Computed values

| crystal | system | functional | remark | theoretical VBM–CBM gap [eV] |
|---|---|---|---|---|
| Zr-substituted perovskite BaTiO3 (7 Zr on Ti sites per 8 formula units) | one special quasirandom structure, stress-free, space group P1 | DD-PBE0 on r2SCAN+rVV10 geometries | not checked against measurements; its symmetry isn't settled | 4.57 |